{"formula": "orthorhombic aluminum bismuth sulfide (AlBiS)", "sg": "No. 36", "case": "biaxial ε_∥ = -2%, (001) plane", "xc": "vdW-DF", "density of electronic states g(E) within roughly 0.2 eV on either side of the Fermi level [states/eV per atom]": 0.141, "mean in-plane stress (negative in compression) [GPa]": -1.712}
{"formula": "monoclinic calcium beryllium germanide (Ca₃BeGe₆)", "sg": "No. 6", "xc": "r2SCAN+SOC", "density of electronic states g(E) within roughly 0.2 eV on either side of the Fermi level [states/eV per atom]": 0.296}
{"formula": "tetragonal Au-Zn compound Au₅Zn₃", "sg": "No. 123", "xc": "GGA-PBEsol", "density of electronic states g(E) within roughly 0.2 eV on either side of the Fermi level [states/eV per atom]": 0.240}
{"formula": "orthorhombic Ru-Ni compound Ru₃Ni", "sg": "No. 25", "case": "biaxial ε_∥ = -0.75%, (001) plane", "xc": "r²SCAN", "density of electronic states g(E) within roughly 0.2 eV on either side of the Fermi level [states/eV per atom]": 0.985, "⟨v_F⟩ [10⁵ m/s]": 3.592, "strain energy E_s [meV atom⁻¹]": 2.879, "mean in-plane stress (negative in compression) [GPa]": -4.437}
{"formula": "tetragonal Sc-V-Ir compound ScVIr₆", "sg": "No. 123", "case": "+0.75% shear deformation between [100] and [001]", "xc": "LDA", "density of electronic states g(E) within roughly 0.2 eV on either side of the Fermi level [states/eV per atom]": 0.782}
{"formula": "cubic Ru", "sg": "No. 225", "case": "+1% biaxial strain parallel to (111), zero out-of-plane strain", "xc": "LDA", "density of electronic states g(E) within roughly 0.2 eV on either side of the Fermi level [states/eV per atom]": 1.057, "⟨v_F⟩ [10⁵ m/s]": 6.931, "strain energy E_s [meV atom⁻¹]": 6.792, "mean in-plane stress (negative in compression) [GPa]": 8.394}
{"formula": "trigonal Ti-W-Pt compound Ti₂WPt₃", "sg": "No. 156", "case": "pressure: 6 GPa", "xc": "r2SCAN-L", "remark": "doubtful: the average over energy may be far from the value at the Fermi level itself, and can even change the other way", "density of electronic states g(E) within roughly 0.2 eV on either side of the Fermi level [states/eV per atom]": 0.850}
{"formula": "trigonal Fe-Ni compound FeNi₂", "sg": "No. 164", "xc": "WC", "density of electronic states g(E) within roughly 0.2 eV on either side of the Fermi level [states/eV per atom]": 0.861, "⟨v_F⟩ [10⁵ m/s]": 3.604, "near-E_F spin polarization [%]": -57.52, "maximum atom-resolved spin moment [μ_B]": 2.493}
{"formula": "tetragonal Co-Pt-Cu-Al compound CoPtCu₃Al₃", "sg": "No. 99", "case": "using the CoPtNi₃Al₃ cell parameters", "xc": "MS2", "density of electronic states g(E) within roughly 0.2 eV on either side of the Fermi level [states/eV per atom]": 0.248, "near-E_F spin polarization [%]": 8.84, "maximum atom-resolved spin moment [μ_B]": 0.758}
{"formula": "orthorhombic Ti-Nb compound Ti₃Nb", "sg": "No. 59", "case": "+1.5% shear deformation between [100] and [010]", "xc": "GGA-PBEsol", "density of electronic states g(E) within roughly 0.2 eV on either side of the Fermi level [states/eV per atom]": 1.291, "strain energy E_s [meV atom⁻¹]": 0.319, "shear stress σ_s [GPa]": 0.410}
{"formula": "tetragonal Mo-Co-Pt compound MoCoPt₂", "sg": "No. 123", "xc": "LDA", "density of electronic states g(E) within roughly 0.2 eV on either side of the Fermi level [states/eV per atom]": 1.508, "⟨v_F⟩ [10⁵ m/s]": 2.451, "near-E_F spin polarization [%]": 5.06, "maximum atom-resolved spin moment [μ_B]": 0.358}
{"formula": "rhombohedral Au-Cu-Sn compound Au₂CuSn", "sg": "No. 160", "xc": "HSE12+SOC", "density of electronic states g(E) within roughly 0.2 eV on either side of the Fermi level [states/eV per atom]": 0.257, "⟨v_F⟩ [10⁵ m/s]": 12.34}
{"formula": "orthorhombic Ti-Rh-Al compound Ti₂RhAl₃", "sg": "No. 65", "xc": "GGA-PBEsol", "density of electronic states g(E) within roughly 0.2 eV on either side of the Fermi level [states/eV per atom]": 0.765}
{"formula": "trigonal iron gallium selenide (Fe₂Ga₂Se₅)", "sg": "No. 164", "case": "using the Fe₂Ga₂S₅ cell parameters", "xc": "BEEF-vdW", "density of electronic states g(E) within roughly 0.2 eV on either side of the Fermi level [states/eV per atom]": 0.753, "near-E_F spin polarization [%]": -51.08, "maximum atom-resolved spin moment [μ_B]": 2.765}
{"formula": "tetragonal Ti-Cu compound Ti₂Cu₃", "sg": "No. 139", "case": "+2.25% shear deformation between [001] and [100]", "xc": "vdW-DF-C09", "density of electronic states g(E) within roughly 0.2 eV on either side of the Fermi level [states/eV per atom]": 1.012, "near-E_F spin polarization [%]": -0.50, "maximum atom-resolved spin moment [μ_B]": 0.174}
{"formula": "monoclinic Ag-Al-Ga compound Ag₆AlGa₃", "sg": "No. 8", "xc": "LDA", "remark": "doubtful", "density of electronic states g(E) within roughly 0.2 eV on either side of the Fermi level [states/eV per atom]": 0.326}
{"formula": "monoclinic Fe-Pt-Pd compound Fe₄Pt₃Pd₂", "sg": "No. 12", "xc": "HSE", "density of electronic states g(E) within roughly 0.2 eV on either side of the Fermi level [states/eV per atom]": 0.227, "near-E_F spin polarization [%]": -23.16, "maximum atom-resolved spin moment [μ_B]": 3.497}
{"formula": "KTmO2", "sg": "R-3m", "xc": "GGA-PBEsol", "density of electronic states g(E) within roughly 0.2 eV on either side of the Fermi level [states/eV per atom]": 1.573, "⟨v_F⟩ [10⁵ m/s]": 0.340, "near-E_F spin polarization [%]": -100, "maximum atom-resolved spin moment [μ_B]": 1.803}
{"formula": "rhombohedral strontium yttrium selenide (SrY₄Se₅)", "sg": "No. 166", "case": "+1.5% shear deformation between [0001] and [1-100]", "xc": "MVS", "density of electronic states g(E) within roughly 0.2 eV on either side of the Fermi level [states/eV per atom]": 0.369}
{"formula": "trigonal Sr-Mg-Ag-Ga compound SrMgAg₂Ga₂", "sg": "No. 164", "xc": "OFR2", "density of electronic states g(E) within roughly 0.2 eV on either side of the Fermi level [states/eV per atom]": 0.399}
{"formula": "cubic U-Au-Cu compound UAuCu₄", "sg": "No. 216", "xc": "HSE", "remark": "not the ground state", "density of electronic states g(E) within roughly 0.2 eV on either side of the Fermi level [states/eV per atom]": 1.097, "near-E_F spin polarization [%]": 61.26}
{"formula": "tetragonal Ti-Ru-Fe compound Ti₃Ru₂Fe", "sg": "No. 123", "case": "pressure: 12 GPa", "xc": "GGA-PBEsol", "density of electronic states g(E) within roughly 0.2 eV on either side of the Fermi level [states/eV per atom]": 0.329}
{"formula": "Ti4TaAl5", "sg": "P4/mmm", "case": "+1.6% biaxial strain in the (001) plane", "xc": "SCAN+rVV10", "density of electronic states g(E) within roughly 0.2 eV on either side of the Fermi level [states/eV per atom]": 0.732}
{"formula": "monoclinic La₄SbP₂Se", "sg": "No. 10", "xc": "HSE", "density of electronic states g(E) within roughly 0.2 eV on either side of the Fermi level [states/eV per atom]": 0.258, "Hill-averaged shear modulus G_H [GPa]": 42.76, "E_VRH [GPa]": 106.7, "Hill-averaged Poisson ratio": 0.248, "polycrystalline longitudinal sound velocity [km/s]": 4.702, "aggregate shear-wave velocity V_S [km/s]": 2.722}
{"formula": "Ca2PtCuAl4", "sg": "Amm2", "xc": "HSEsol", "density of electronic states g(E) within roughly 0.2 eV on either side of the Fermi level [states/eV per atom]": 0.338}
{"formula": "hexagonal Ti-Au-Al compound TiAuAl", "sg": "No. 194", "case": "biaxial ε_∥ = -1.5%, (10-10) plane", "xc": "r²SCAN", "density of electronic states g(E) within roughly 0.2 eV on either side of the Fermi level [states/eV per atom]": 0.837, "strain energy E_s [meV atom⁻¹]": 5.473, "mean in-plane stress (negative in compression) [GPa]": -3.785}
{"formula": "trigonal titanium tantalum vanadium carbide (Ti₂TaV₃C₄)", "sg": "No. 164", "xc": "PBEsol+SOC", "density of electronic states g(E) within roughly 0.2 eV on either side of the Fermi level [states/eV per atom]": 0.539, "maximum atom-resolved spin moment [μ_B]": 0.662, "max. abs. orbital moment on a single atom [μ_B]": 0.002}
{"formula": "rhombohedral copper palladium carbide (Cu₃Pd₃C₂)", "sg": "No. 155", "case": "using the Cu₃Ni₃C₂ cell parameters", "xc": "GGA-PBEsol", "density of electronic states g(E) within roughly 0.2 eV on either side of the Fermi level [states/eV per atom]": 0.414}
{"formula": "Sr2CaTl2As4", "sg": "C2/m", "xc": "r²SCAN", "density of electronic states g(E) within roughly 0.2 eV on either side of the Fermi level [states/eV per atom]": 0.082}
{"formula": "monoclinic Lu-Ag compound LuAg₅", "sg": "No. 12", "xc": "HSE", "density of electronic states g(E) within roughly 0.2 eV on either side of the Fermi level [states/eV per atom]": 0.337, "Hill-averaged shear modulus G_H [GPa]": 23.50, "E_VRH [GPa]": 64.21, "Hill-averaged Poisson ratio": 0.366, "polycrystalline longitudinal sound velocity [km/s]": 3.285, "aggregate shear-wave velocity V_S [km/s]": 1.510}
{"formula": "cubic Au-Ag-Zn compound AuAgZn₂", "sg": "No. 225", "xc": "vdW-DF-cx", "density of electronic states g(E) within roughly 0.2 eV on either side of the Fermi level [states/eV per atom]": 0.231, "⟨v_F⟩ [10⁵ m/s]": 14.69, "Hill-averaged shear modulus G_H [GPa]": 37.43, "E_VRH [GPa]": 103.4, "C11 [GPa]": 156.6, "C12 [GPa]": 138.9}
{"formula": "tetragonal hafnium boride (Hf₃B₂)", "sg": "No. 127", "xc": "LDA", "density of electronic states g(E) within roughly 0.2 eV on either side of the Fermi level [states/eV per atom]": 0.920}